Simulation summary

monoclinic Cl6Fr3U (P2_1/c, #14)
functional: r2SCAN+U
magnitude of ms(U) with SOC: 2.61 μ_B
total spin magnetic moment with spin-orbit coupling: 2.90 μB per formula unit

monoclinic K3LiSe6U2 (C2/m, #12)
functional: r2SCAN+rVV10
magnitude of ms(U) with SOC: 1.89 μ_B
total spin magnetic moment with spin-orbit coupling: 3.77 μB per formula unit